- interstitial C near the interface of SiO2 on 4H-SiC(1-100), 0.6 Å into the amorphous SiO2 from interface 2, bonded to 1 C + 1 O at charge +2, bonded to 1 C + 2 Si at charge -2: HISS (remark: one site in one model; the same calculation in HSE06 missed its lab check) (+2/+1) charge transition level above the VBM of 4H-SiC 0.53 eV, (+1/0) charge transition level above the VBM of 4H-SiC 1.94 eV, (0/-1) charge transition level above the VBM of 4H-SiC 3.30 eV